Relaxed structures from a DFT study of the aqueous equilibrium [Mn(H2O)6]²⁺ + I⁻ ⇌ [MnI(H2O)5]⁺ + H2O

They can include metastable forms and fragments. Learned potentials proposed many of the starting structures.

A dissolved species (10 H, 1 I, 1 Mn and 5 O atoms, charge +1, sextet), relaxed in B3LYP-D4 in a continuum of water:
17
pbc="F F F"
Mn 0.282 0.225 0.121
I 2.661 1.533 0.91
O 0.378 0.967 -1.978
O -1.524 -0.952 -0.507
O -0.232 -0.472 2.174
O -1.169 1.877 0.489
O 1.315 -1.68 -0.417
H 0.495 -0.556 2.812
H -2.323 -0.428 -0.681
H -1.062 2.662 -0.072
H 0.914 -2.496 -0.075
H 0.141 0.331 -2.672
H 1.217 1.363 -2.266
H -1.207 2.214 1.399
H -0.716 -1.313 2.223
H 2.256 -1.739 -0.183
H -1.427 -1.536 -1.277

A dissolved species (8 H, 1 I, 1 Mn and 4 O atoms, charge +1, sextet), relaxed in B3LYP-D4 in a continuum of water:
14
pbc="F F F"
Mn 0.56 -0.103 -0.159
I 3.143 -0.585 -0.905
O -0.606 -1.782 0.552
O -0.425 -0.404 -2.109
O -0.154 1.932 -0.336
O 0.884 0.311 1.981
H -0.792 -1.876 1.501
H -1.428 -2.017 0.09
H -1.394 -0.327 -2.127
H -0.224 -1.226 -2.586
H -0.741 2.173 -1.071
H -0.504 2.381 0.451
H 1.574 0.955 2.214
H 0.106 0.568 2.504

A dissolved species (12 H, 1 I, 1 Mn and 6 O atoms, charge +1, sextet), relaxed in B3LYP-D4 in a continuum of water:
20
pbc="F F F"
Mn 0.199 -0.193 0.073
I 1.099 -1.954 2.094
O -0.191 1.497 1.743
O -0.931 -1.74 -1.23
O -2.115 -0.521 0.843
O 1.942 1.326 0.103
O -0.769 1.29 -1.265
O 1.693 -0.891 -1.552
H -1.052 1.935 1.645
H -0.212 1.105 2.63
H -1.764 -1.823 -0.733
H -0.56 -2.635 -1.269
H -2.63 0.3 0.881
H -2.13 -0.867 1.75
H 2.839 0.987 0.246
H 1.743 1.873 0.882
H -1.231 0.919 -2.034
H -0.183 1.976 -1.623
H 2.635 -0.765 -1.356
H 1.618 -1.818 -1.827

A dissolved species (10 H, 1 I, 1 Mn and 5 O atoms, charge +1, sextet), relaxed in B3LYP-D4 in a continuum of water:
17
pbc="F F F"
Mn -0.332 -0.013 0.177
I -2.924 -0.592 1.156
O -1.036 0.462 -1.876
O 0.672 -0.338 2.13
O -0.349 2.176 0.624
O 1.739 0.45 -0.572
O 0.204 -2.087 -0.46
H -0.405 0.311 -2.599
H -1.874 0.074 -2.176
H 0.288 -0.985 2.744
H 1.621 -0.543 2.093
H -0.452 2.405 1.562
H -1.036 2.684 0.163
H 2.088 -0.125 -1.272
H 1.897 1.357 -0.878
H 0.304 -2.723 0.268
H -0.407 -2.513 -1.083

A dissolved species with 12 outer waters (34 H, 1 I, 1 Mn and 17 O atoms, charge +1, sextet), relaxed in B3LYP-D4 in a continuum of water:
53
pbc="F F F"
Mn 0.33 0.694 -0.158
I 2.86 2.037 0.501
O 0.336 1.362 -2.318
O -1.512 -0.452 -0.91
O 0.094 -0.082 1.911
O -0.906 2.405 0.33
O 1.241 -1.305 -0.692
H 0.831 -0.705 2.154
H -2.344 0.065 -1.062
H -1.406 2.75 -0.441
H 0.787 -2.029 -0.198
H 0.257 0.55 -2.866
H 1.137 1.848 -2.643
H -1.521 2.427 1.115
H -0.725 -0.643 1.905
H 2.193 -1.388 -0.429
H -1.289 -0.878 -1.761
O 5.963 -2.669 -0.616
H 6.34 -3.295 0.023
H 5.77 -3.209 -1.399
O 0.087 -3.283 0.9
H -0.779 -2.976 1.231
H -0.044 -4.203 0.622
O -3.757 1.052 -1.165
H -3.281 1.809 -1.582
H -4.411 0.756 -1.816
O 2.56 2.766 -2.978
H 2.955 2.689 -2.086
H 3.18 2.301 -3.563
O -4.118 0.399 1.54
H -5.058 0.361 1.771
H -4.087 0.652 0.589
O 3.742 -1.387 0.352
H 4.549 -1.841 0.005
H 3.941 -0.432 0.374
O -1.981 2.863 -2.169
H -1.158 2.384 -2.429
H -2.01 3.677 -2.694
O 1.995 -1.956 2.471
H 1.42 -2.617 2.031
H 2.706 -1.793 1.812
O -2.137 -1.593 1.47
H -2.921 -1.052 1.706
H -1.977 -1.34 0.53
O -2.513 2.462 2.473
H -3.12 1.712 2.281
H -1.875 2.132 3.148
O 0.016 -1.242 -3.142
H 0.647 -1.491 -2.431
H 0.182 -1.835 -3.889
O -0.421 1.576 4.049
H -0.159 0.953 3.33
H -0.61 1.013 4.815
